DFT results

Lu2CoTiO6 in Fm-3m by LDA (VWN) -> magnetic moment per atom 0.1 μB per atom
Fe₂CoPt in Pmmm by DFT (LDA) -> magnetic moment per atom 1.7 μB per atom